Task: estimate the LDA (VWN) result for Pd3Zn (Pm-3m).
Answer: density of states within about 0.2 eV of the Fermi level 1.048 states/eV per atom and mean Fermi velocity 3.559 10⁵ m/s